Computed values

When YbHg2In (space group #225) is calculated with r²SCAN+rVV10, the bulk modulus B is 61 GPa.
We ran r²SCAN on LaAcCoAlO6 (space group #216) and found that its bulk modulus B is 210 GPa.
We ran r²SCAN on LaNiIn4 (space group #63) and found that its bulk modulus B is 72 GPa.
When MnNi (space group #62) is calculated with r²SCAN, the bulk modulus B is 143 GPa.
We ran r²SCAN on La6Ce3N10 (space group Cm) and found that its bulk modulus B is 128 GPa.
When Li2SrO2 (space group #62) is calculated with r²SCAN, the bulk modulus B is 87 GPa.
We ran r²SCAN on Zr5Ni2 (space group #194) and found that its bulk modulus B is 115 GPa.
We ran r²SCAN on Pd2Pt3Hg2Bi4 (space group R-3m) and found that its bulk modulus B is 100 GPa.
When KRu2Sb2 (space group #139) is calculated with r²SCAN+rVV10, the bulk modulus B is 49 GPa.
We ran r²SCAN+rVV10 on KLa2PTe2 (space group #164) and found that its bulk modulus B is 40 GPa.
We ran r²SCAN on Ir2AgP2Cl (space group I4/mmm) and found that its bulk modulus B is 92 GPa.
We ran r²SCAN on GdHf16V(CN2)9N18 (space group #143) and found that its bulk modulus B is 171 GPa.